Calculated properties

monoclinic ZrRuSi in P2_1/m by DFT-PBEsol → density of states within about 0.4 eV of the Fermi level 0.634 states/eV per atom, energy relative to the P-62m structure 63.41 meV/atom
trigonal Hf2NiCu3AlGa in P3m1 by DFT-PBEsol → density of states within about 0.4 eV of the Fermi level 0.432 states/eV per atom